Simulation summary

[SOGGA] tetragonal Nb5Mo3 (space group P4/mmm, no. 123), -2.4% [001] uniaxial strain: D(E) averaged from about 0.2 eV below to about 0.2 eV above EF = 0.768 states/eV per atom, strain energy per atom = 9.824 meV per atom, uniaxial normal stress (compression negative) = -7.768 GPa
[DFT-r2SCAN] CuHf2Sb3 (space group P-4m2) (remark: doubtful: the k-mesh, or the interpolation on it, may be too coarse): D(E) averaged from about 0.2 eV below to about 0.2 eV above EF = 0.483 states/eV per atom